Formula & Space group & Method & Result \\
\hline
ordered Rb1.5Na0.5ZnH4 & P-3m1 & DFT (r2SCAN) & distance to the next valence band 0.31 eV \\
SrIr2SiAs & I4mm & DFT (r2SCAN) & states at the Fermi level 0.28 per eV per atom \\
CaLaPd4Si4 & P4/mmm & DFT (r2SCAN) & plasma frequency 4.76 eV; rms Fermi velocity 5.44 ×10⁵ m/s; resistivity times mean free path 12.5 ×10⁻¹⁶ Ω m²; lowest plasma frequency 4.55 eV; highest plasma frequency 5.16 eV; resistivity times mean free path along best axis 12.0 ×10⁻¹⁶ Ω m² \\
CaAl2Sn2 & P-3m1 & DFT (r2SCAN) & nearest neighbours (Al–Sn) 2.74 Å; nearest neighbours (Ca–Sn) 3.22 Å \\
RbYbCl3 & P63/mmc & r²SCAN+rVV10 shifted to the HSE06 gap & refractive index at long wavelengths 1.71; electronic permittivity 2.91; refractive index at 589 nm 1.78; birefringence at long wavelengths 0.152; birefringence at 589 nm 0.270; onset of direct absorption at 1 per μm 2.61 eV \\
CsZnScTe2Se & Cmcm & r²SCAN+rVV10 & quadrupole coupling size (Zn) 5.10 MHz; highest NQR line (Zn) 1.51 MHz; field gradient Vzz (Sc) 2.17 ×10²¹ V/m²; field gradient's asymmetry (Sc) 0.38; quadrupole coupling size (Sc) 11.6 MHz; highest NQR line (Sc) 2.44 MHz \\
CsBaSb & P63/mmc & r²SCAN+rVV10 & quadrupole coupling size (Ba) 28.6 MHz; highest NQR line (Ba) 14.3 MHz; field gradient Vzz (Sb) 1.18 ×10²¹ V/m²; field gradient's asymmetry (Sb) 0.00; quadrupole coupling size (Sb) 15.4 MHz; highest NQR line (Sb) 4.63 MHz \\
Mo2Fe21B6 & Fm-3m & DFT (r2SCAN) & states at the Fermi level 0.43 per eV per atom \\
Rb2CeTe3 & C2/m & r²SCAN+rVV10 & field gradient Vzz (Ce) -0.52 ×10²¹ V/m²; field gradient's asymmetry (Ce) 0.85 \\
Hf2Ge & I4/mcm & DFT (r2SCAN) & shear modulus 102 GPa; Young's modulus 247 GPa; Poisson ratio 0.21; density 12.4 g/cm³; hydrostatic bulk modulus 142 GPa; universal anisotropy index 0.08 \\
CrRh3As4 & Pm & DFT (r2SCAN) & elastic constant (C11) 228 GPa; elastic constant (C12) 108 GPa; elastic constant (C13) 105 GPa; elastic constant (C22) 217 GPa; elastic constant (C23) 99.6 GPa; elastic constant (C33) 212 GPa \\
AgZnAl2 & C2/m & DFT (r2SCAN) & width of hyperbolic range 0.00 eV; mean interband ε2 from 800 to 2500 nm 52 \\